Simulation summary

gaseous dmamp, name: 1-dimethylamino-2-methyl-2-propoxyl radical by ωB97M-V//ωB97X-D3(BJ) => O 2p component of the MO emptied upon vertical ionization 84 %, C 2p component of the MO emptied upon vertical ionization 10 %, root-mean-square (RMS) radius of the orbital from which the electron is removed in vertical ionization 1.3 angstrom
gaseous Sn(OH)(dmamp), name: (1-dimethylamino-2-methyl-2-propoxo)(hydroxo)tin by ωB97M-V//ωB97X-D3(BJ) => O 2p component of the MO emptied upon vertical ionization 31 %, Sn 5s component of the MO emptied upon vertical ionization 28 %, Sn 5p component of the MO emptied upon vertical ionization 27 %, C 2p component of the MO emptied upon vertical ionization 6 %, root-mean-square (RMS) radius of the orbital from which the electron is removed in vertical ionization 2.1 angstrom
gaseous SrO, name: strontium monoxide by ωB97M-V//ωB97X-D3(BJ) => O 2p component of the MO emptied upon vertical ionization 83 %, proportion of the orbital losing an electron on vertical ionization that is not described by the free atoms' occupied shells 12 %, root-mean-square (RMS) radius of the orbital from which the electron is removed in vertical ionization 1.4 angstrom
gaseous OCH3, name: methoxy radical by ωB97M-V//ωB97X-D3(BJ) => O 2p component of the MO emptied upon vertical ionization 80 %, H 1s component of the MO emptied upon vertical ionization 15 %, C 2p component of the MO emptied upon vertical ionization 4 %, root-mean-square (RMS) radius of the orbital from which the electron is removed in vertical ionization 1.2 angstrom
gaseous NbO2F, name: fluorodioxoniobium by ωB97M-V//ωB97X-D3(BJ) => O 2p component of the MO emptied upon vertical ionization 98 %, root-mean-square (RMS) radius of the orbital from which the electron is removed in vertical ionization 1.6 angstrom
gaseous GaH2(OiPr), name: dihydrido(isopropoxo)gallium by ωB97M-V//ωB97X-D3(BJ) => O 2p component of the MO emptied upon vertical ionization 66 %, C 2p component of the MO emptied upon vertical ionization 22 %, Ga 4p component of the MO emptied upon vertical ionization 6 %, root-mean-square (RMS) radius of the orbital from which the electron is removed in vertical ionization 1.5 angstrom
gaseous MeOCH2CH2OMe, name: 1,2-dimethoxyethane by ωB97M-V//ωB97X-D3(BJ) => O 2p component of the MO emptied upon vertical ionization 72 %, H 1s component of the MO emptied upon vertical ionization 20 %, C 2p component of the MO emptied upon vertical ionization 7 %, root-mean-square (RMS) radius of the orbital from which the electron is removed in vertical ionization 2.2 angstrom
gaseous SiOFBr, name: bromofluorooxosilicon by ωB97M-V//ωB97X-D3(BJ) => O 2p component of the MO emptied upon vertical ionization 80 %, Br 4p component of the MO emptied upon vertical ionization 13 %, root-mean-square (RMS) radius of the orbital from which the electron is removed in vertical ionization 1.4 angstrom
gaseous AsO2Cl, name: chlorodioxoarsenic by ωB97M-V//ωB97X-D3(BJ) => O 2p component of the MO emptied upon vertical ionization 89 %, Cl 3p component of the MO emptied upon vertical ionization 8 %, root-mean-square (RMS) radius of the orbital from which the electron is removed in vertical ionization 1.4 angstrom
gaseous SnCl3(OCH2CF3), name: trichloro(2,2,2-trifluoroethoxo)tin by ωB97M-V//ωB97X-D3(BJ) => O 2p component of the MO emptied upon vertical ionization 70 %, C 2p component of the MO emptied upon vertical ionization 8 %, Cl 3p component of the MO emptied upon vertical ionization 6 %, F 2p component of the MO emptied upon vertical ionization 6 %, H 1s component of the MO emptied upon vertical ionization 5 %, root-mean-square (RMS) radius of the orbital from which the electron is removed in vertical ionization 1.6 angstrom
gaseous InOI, name: iodooxoindium by ωB97M-V//ωB97X-D3(BJ) => O 2p component of the MO emptied upon vertical ionization 88 %, In 5p component of the MO emptied upon vertical ionization 7 %, root-mean-square (RMS) radius of the orbital from which the electron is removed in vertical ionization 1.2 angstrom
gaseous HOCH2CH2OH, name: ethylene glycol by ωB97M-V//ωB97X-D3(BJ) => O 2p component of the MO emptied upon vertical ionization 70 %, C 2p component of the MO emptied upon vertical ionization 15 %, H 1s component of the MO emptied upon vertical ionization 12 %, root-mean-square (RMS) radius of the orbital from which the electron is removed in vertical ionization 1.4 angstrom